Crystal; Case; Method; Remark; Result
B-on-Si substitutional center near the interface of SiO2 with the polar basal planes of 4H-SiC; 1.5 Å into the amorphous SiO2 from interface 2, the C face, (000-1), of 4H-SiC against SiO2, at a site bonded to 1 C + 3 O; HISS; "one site in one model; the same calculation in HSE06 missed its lab check"; "position of the +1/0 charge transition level relative to the valence-band maximum of 4H-SiC 0.44 eV; position of the 0/-1 charge transition level relative to the valence-band maximum of 4H-SiC 1.54 eV"
a Si dangling bond (backed by three C) with added SH near the interface of Al2O3 on 4H-SiC(0001); 0.9 Å into the 4H-SiC from interface 1, the Si face, (0001), of 4H-SiC against Al2O3; TASK; "one site in one model; a metastable level in HSE06; a lower structure may be missing; the passivant also bonds to other atoms; the passivant doesn't stay bonded at the defect; the defect moves or rebonds away from this site; a nearby site is lower; a lower state of another sort isn't counted; its depth differs with its charge; the same calculation in HSE06 missed its lab check"; position of the +1/0 charge transition level relative to the valence-band maximum of 4H-SiC 0.08 eV